Calculated properties

Bi12RuO20 (I23, cubic); r2SCAN; energy separation to the next conduction band at the CBM: 0.00 eV; minimum splitting between the top two valence bands near the VBM: 0.00 eV; effective hole mass mh* along the direction of smallest mass: 7.65 mₑ; hole effective mass in the heaviest direction: 7.65 mₑ; energy separation between the VBM and the opposite-spin valence band edge: 0.00 eV; separation ΔE between the top valence band and the next lower band at the hole band edge: 0.08 eV
AgZnInTe3 (Cm, monoclinic); phonons at Γ and the response to a field (r²SCAN+rVV10); AMSET input static dielectric constant ε0: 11.6; effective polar-optical-phonon (POP) energy: 21 meV
Co3Pd4 (C2/m, monoclinic); r2SCAN; atomic volume: 13.5 Å3/atom
SrSmFeO4 (I4mm); HSE06; atomic volume: 13.0 Å3/atom
Zr2Al4C5 (R-3m, rhombohedral); r2SCAN; crystallographic density Dx: 4.40 g/cm^3; energy above the convex hull of competing phases: 29 meV atom⁻¹; cohesive energy of the solid: 6.31 eV/atom; DOS(EF): 0.17 per eV per atom
strontium dialuminate (111) surface (C2/c, monoclinic); r²SCAN+rVV10; surface energy: 1.40 J/m^2
CuAl3As2Se2 (P-4m2, tetragonal); HSE06; calculated direct band gap: 2.05 eV; crystallographic density Dx: 4.19 g/cm^3; energy above the convex hull of competing phases: 11 meV atom⁻¹
LaPd5 (Cmmm, orthorhombic); r2SCAN; electron-phonon resistivity at room temperature along the direction of highest conductivity: 10.71 μΩ·cm
HfTi2N (201) surface (C2/m, monoclinic); r2SCAN; WF: 3.68 eV
Sc2Mn3Al (20-1) surface (C2, monoclinic); r2SCAN; WF: 3.04 eV
kesterite Ag2ZnGeS4 (I-4, tetragonal); r²SCAN, Reuss's bound at 300 K; BR (300 K, r2SCAN): 63.4 GPa
orthorhombic dibismuth triselenide; HSE06, with r²SCAN's spin-orbit correction; calculated bandgap of the photodiode absorber: 1.03 eV